HSE06 gives wurtzite AlN doped with 16.7% B on the cation sites, with the dopants aligned in continuous columns along the c axis (variable-cell relaxation to zero stress, Al40B8N48 supercell) (remark: the same calculation in r2SCAN+rVV10 missed its lab check) an ε_∞,⊥ of 4.25 and an electronic dielectric constant along [0001] of 4.42. r2SCAN gives AlN (wurtzite), Y content 16.7% of cation sites ((0001) film, +2% biaxial strain, one Al40Y8N48 SQS) (remark: the same calculation in r2SCAN+rVV10 missed its lab check) an ε_∞,⊥ of 4.73 and an electronic dielectric constant along [0001] of 4.85. r2SCAN predicts that wurtzite GaN with Ca on 8.33% of the cation sites and Hf on 8.33% of the cation sites ((0001) film at -2% biaxial strain, one quasi-random Ga40Ca4Hf4N48 cell) (remark: the same calculation in r2SCAN+rVV10 missed its lab check) has an ε_∞,⊥ of 5.52 and an electronic dielectric constant along [0001] of 5.82. LDA predicts that AlN (wurtzite), Mg content 16.7% and Ti content 16.7% of cation sites ((0001) film, 0% biaxial strain, one Al32Mg8Ti8N48 SQS) (remark: the same calculation in r2SCAN+rVV10 missed its lab check) has an ε_∞,⊥ of 5.35 and an electronic dielectric constant along [0001] of 5.73. PBEsol predicts that AlN (wurtzite), Ca content 16.7% and Zr content 16.7% of cation sites ((0001) film, +1% biaxial strain, one Al32Ca8Zr8N48 SQS) (remark: the same calculation in r2SCAN+rVV10 missed its lab check) has an ε_∞,⊥ of 5.62 and an electronic dielectric constant along [0001] of 5.83. LDA gives AlN (wurtzite), Gd content 8.33% of cation sites ((0001) film, -1% biaxial strain, one Al44Gd4N48 SQS) (remark: the same calculation in r2SCAN+rVV10 missed its lab check) an ε_∞,⊥ of 4.83 and an electronic dielectric constant along [0001] of 5.02. PBEsol gives wurtzite AlN with Sc on 8.33% of the cation sites ((0001) film at 0% biaxial strain, one quasi-random Al44Sc4N48 cell) (remark: the same calculation in r2SCAN+rVV10 missed its lab check) an ε_∞,⊥ of 4.76 and an electronic dielectric constant along [0001] of 5.01. r2SCAN predicts that GaN (wurtzite), Zn content 16.7% and Ti content 16.7% of cation sites ((0001) film, +2% biaxial strain, one Ga32Zn8Ti8N48 SQS) (remark: the same calculation in r2SCAN+rVV10 missed its lab check) has an ε_∞,⊥ of 6.25 and an electronic dielectric constant along [0001] of 6.43. r2SCAN gives wurtzite GaN with Sc on 41.7% of the cation sites ((0001) film at +2% biaxial strain, one quasi-random Ga28Sc20N48 cell) (remark: the same calculation in r2SCAN+rVV10 missed its lab check) an ε_∞,⊥ of 5.91 and an electronic dielectric constant along [0001] of 6.09. r2SCAN+rVV10 gives GaN (wurtzite), Gd content 16.7% of cation sites ((0001) film, +2% biaxial strain, one Ga40Gd8N48 SQS) (remark: this method missed its lab check) an ε_∞,⊥ of 6.03 and an electronic dielectric constant along [0001] of 6.01. r2SCAN+rVV10 predicts that AlN (wurtzite), Ca content 16.7% and Hf content 16.7% of cation sites ((0001) film, +2% biaxial strain, one Al32Ca8Hf8N48 SQS) (remark: this method missed its lab check) has an ε_∞,⊥ of 4.98 and an electronic dielectric constant along [0001] of 5.17. HSE06 predicts that w-AlN with Be at 6.25% of the metal sites and charge-balancing vacancies at 2.08% of the N sites (unstressed, disorder represented by a single Al45Be3N47 quasirandom cell) (remark: the same calculation in r2SCAN+rVV10 missed its lab check) has an ε_∞,⊥ of 4.14 and an electronic dielectric constant along [0001] of 4.33.